Simulation summary

We ran r²SCAN on the (001) surface of LiFeSn2O6 [C2/c] (5.5 Å film) (remark: not the ground state) and found that its magnetic moment is 0.50 μB/atom. When a sheet of Y2OBr2 [C2/m, #12] (2L) is calculated with OFR2, the ionisation energy is 4.20 eV. We ran GGA-PBEsol on a neutral aluminum vacancy defect in AlGa2Hf2 [P4/mbm, #127] (periodic cell with 40 atoms) and found that its density of states N(E) averaged over approximately E_F ± 0.4 eV is 0.435 states/eV per atom. When the AgYSrSTe2(010) surface [Cmcm, #63] (7.1-Å-thick slab) is calculated with GGA-PBEsol, the CBM depth below vacuum is 2.73 eV. When neutral cadmium on the germanium site in Cd2GeSe4 [I-4, #82] (periodic cell with 35 atoms) is calculated with r²SCAN, the mean radial shift ⟨Δr⟩ of the defect's first neighbours (negative if inward) is 0.242 Å and the largest displacement magnitude among host-lattice atoms is 0.243 Å. We ran SOGGA on a neutral titanium vacancy defect (site 7 of 9) in Ti13Si3 [Pmm2, #25] (periodic cell with 32 atoms) and found that its density of states N(E) averaged over approximately E_F ± 0.4 eV is 1.160 states/eV per atom. When a neutral carbon vacancy defect (site 3 of 4) in MoW3C2 [P2/m, #10] (periodic cell with 36 atoms) is calculated with HSE06, the density of states N(E) averaged over approximately E_F ± 0.4 eV is 0.398 states/eV per atom. We ran HSE06 on the Cr2W(10-10) surface [P63/mmc, #194] (4.1-Å-thick slab) (remark: doubtful: it includes the strain energy of another functional's geometry) and found that its γ_surf is 3.62 J m⁻². When the Rh4TiZr3(110) surface [P4/mmm, #123] (4.4-Å-thick slab) is calculated with HSE06 (remark: doubtful), the density of states N(E) averaged over approximately E_F ± 0.2 eV is 0.631 states/eV per atom. When H substituting for O in 2H-YCuO2 [P63/mmc] (1 in 16) is calculated with SevenNet-0 (machine-learned potential), the substitution energy is 4.01 eV. We ran SevenNet-l3i5 (machine-learned potential) on V5Ir4Pt [P4/mmm] and found that its elastic stiffness coefficient c44 is 138.0 GPa, its VRH Poisson's ratio is 0.336, its isotropic aggregate V_P is 5.248 km s⁻¹, its transverse sound velocity v_t of the polycrystalline aggregate is 2.606 km s⁻¹ and its Debye temperature Θ_D from the average sound velocity is 360.8 K. We ran rev-vdW-DF2 on the AgMgBa(001) surface [Pnma, #62] (9.0-Å-thick slab) (remark: doubtful: it includes the strain energy of another functional's geometry) and found that its γ_surf is 0.61 J m⁻².